DFT results

Li3AuTe2 in Ibam was studied in r²SCAN+rVV10, where its density equals 5.47 g/cm³, its energy above the convex hull of competing phases equals 50 meV/atom and its cohesive energy of the solid equals 3.13 eV per atom.